Calculated properties

We ran EAM (force field) on Ag (Fm-3m) (-2% biaxial strain in the (001) plane) and found that its strain energy is 4.557 meV per atom and its ⟨σ∥⟩ (tension positive) is -2.275 GPa.